Computed values

Calculations on O bound to the Ti vacancy in tetragonal TiTaN2 [I4_1/amd] with PBEsol on rescaled r2SCAN geometries (remark: not checked against measurements; the real crystal is probably full of vacancies, unlike this ideal one) yield a base-10 logarithm of the number of vacancies per host atom needed to bind half of the oxygen atoms at 100 °C of -17.0, a base-10 logarithm of the number of vacancies per host atom needed to bind half of the oxygen atoms at 400 °C of -9.9 and a base-10 logarithm of the number of vacancies per host atom needed to bind half of the oxygen atoms at 800 °C of -6.6.